- ZrSSe (P-6m2): LDA D(E) averaged from about 0.4 eV below to about 0.4 eV above EF 0.337 states/eV per atom
- CoNiSi4 (C2/m): PBEsol D(E) averaged from about 0.4 eV below to about 0.4 eV above EF 0.185 states/eV per atom
- TaMoS4 (P-6m2, #187), -1.2% biaxial strain in the (0001) plane: r2SCAN (remark: doubtful) D(E) averaged from about 0.4 eV below to about 0.4 eV above EF 0.313 states/eV per atom
- WAl5 (P6_322, #182): PBE D(E) averaged from about 0.4 eV below to about 0.4 eV above EF 0.195 states/eV per atom
- Hf4S2Se3Te3 (P3m1, #156), neutral Hf monovacancy (site 4 of 4), 36-atom host supercell: PBE+D3(BJ) D(E) averaged from about 0.4 eV below to about 0.4 eV above EF 0.179 states/eV per atom
- Ta3B2 (P4/mbm, #127): WC D(E) averaged from about 0.4 eV below to about 0.4 eV above EF 0.286 states/eV per atom
- VHf2NbC4 (Pmmm, #47), substitutional N on the C site (next to 4 Hf and 2 V), x_N = 25%: PBEsol D(E) averaged from about 0.4 eV below to about 0.4 eV above EF 0.463 states/eV per atom
- MgNiH2 (P4/mmm), neutral Ni vacancy, under +1% of biaxial strain in the (001) plane (on the ordered crystal's own axes), 32-atom cell: vdW-DF-cx D(E) averaged from about 0.4 eV below to about 0.4 eV above EF 0.159 states/eV per atom
- Sc2MnAlC (P4/mmm, #123): r2SCAN D(E) averaged from about 0.4 eV below to about 0.4 eV above EF 0.358 states/eV per atom
- CaN2 (I4/mmm), B substituting for N, 1 in 16: r2SCAN D(E) averaged from about 0.4 eV below to about 0.4 eV above EF 0.442 states/eV per atom
- Ir3Ge7-type trimolybdenum heptaantimonide: r2SCAN (remark: doubtful) D(E) averaged from about 0.4 eV below to about 0.4 eV above EF 0.703 states/eV per atom
- TaNb2Co8Al (Cm, #8): PBEsol D(E) averaged from about 0.4 eV below to about 0.4 eV above EF 0.703 states/eV per atom, alloy formation enthalpy from the C2/m parent compounds Ta3Co8Al and Nb3Co8Al 0.465 meV atom⁻¹
- NbW3Se8 (Pmm2, #25): r²SCAN+rVV10 D(E) averaged from about 0.4 eV below to about 0.4 eV above EF 0.240 states/eV per atom
- HfWN2 (P-6m2, #187): PBE D(E) averaged from about 0.4 eV below to about 0.4 eV above EF 0.190 states/eV per atom
- Sn3Si5 (P3m1, #156), substitutional P on the Si site (site 5 of 5), x_P = 20%: PBEsol D(E) averaged from about 0.4 eV below to about 0.4 eV above EF 0.267 states/eV per atom
- monoclinic Nb6C5, substitutional O on the C site (site 3 of 3), x_O = 20%: PBEsol D(E) averaged from about 0.4 eV below to about 0.4 eV above EF 0.450 states/eV per atom